- TiSn3S8 (#166): GLLB-SC effective mass of electrons 0.57 m0
- CdCl2 (R-3m), +1% uniaxial strain along [11-20]: PBE+D3(BJ) (remark: without LO-TO splitting) highest phonon wavenumber at q = 0 (without LO–TO splitting) 223 cm⁻¹